First-principles data

Formula  Space group  System  Method  Remark  E_form [eV]
spinel cadmium aluminum selenide  -  Cdᵢ⁰ defect, 28-atom simulation cell, with respect to the elemental phases  DFT-PBE  -  2.4
CuPt-ordered In₀.₅Al₀.₅P  -  V(Al)⁰ defect, 28-atom simulation cell, with respect to the elemental phases  PET-OMat-S (machine-learned potential)  -  3.3
Ba7Ga4As9  Pmmn  neutral Ba interstitial, 40-atom cell, from the pure elements  DFT (r2SCAN)  doubtful: it includes the strain energy of another functional's geometry  1.9
BGaSb₂  P4̄m2  Sbᵢ⁰ defect, 32-atom simulation cell, with respect to the elemental phases  BLYP  doubtful: it includes the strain energy of another functional's geometry  4.5
ordered W₀.₅Mo₀.₅N  Pmm2  V(N)⁰ defect (next to 2 Mo and 4 W), 32-atom simulation cell, with respect to the elemental phases  DFT-PBE  -  -0.1
Lu₂NbO₁₆Si₄Ta  P4̄m2  V(O)⁰ defect (site 1 of 4), 24-atom simulation cell, with respect to the elemental phases  SevenNet-0 (machine-learned potential)  -  5.2
2H-MoTe2  P63/mmc  neutral Mo-on-Te antisite, under -2% of biaxial strain in the (0001) plane, 24-atom cell, Te-rich  rev-vdW-DF2  doubtful  4.8
epsilon-dititanium nitride  -  V(Ti)⁰ defect, in the nitrogen-rich limit, using a cell of 24 atoms  SevenNet-l3i5 (machine-learned potential)  -  0.8